Calculated properties

4H-SiC, scandium-magnesium pair (Sc(Si)–Mg(Si)), 4H polytype, charge +1, spin 2, on the hexagonal site of Si and the quasi-cubic site of Si, about Cs symmetry, nucleus: C with 3 Si at 1.85 to 1.87 Å and 1 Mg at 2.12 Å, 5.84 Å from the atom with the most spin, mean of 2 alike by HSE (remark: the ground state is unsure) => principal ¹³C hyperfine coupling constant of smallest magnitude -0.99 MHz, A(¹³C) principal value (second largest in magnitude) -1.66 MHz, principal ¹³C hyperfine coupling constant of largest magnitude 33.0 MHz, core polarisation term of the ¹³C isotropic HFCC -13.8 MHz
diamond (C), tungsten on a lattice site (W(C)), charge 0, spin 1, about Td symmetry, nucleus: C with 4 C at 1.52 to 1.55 Å, 3.94 Å from the atom with the most spin, mean of 12 alike by HSE => principal ¹³C hyperfine coupling constant of smallest magnitude 1.06 MHz, A(¹³C) principal value (second largest in magnitude) 1.10 MHz, principal ¹³C hyperfine coupling constant of largest magnitude 2.40 MHz, core polarisation term of the ¹³C isotropic HFCC -0.15 MHz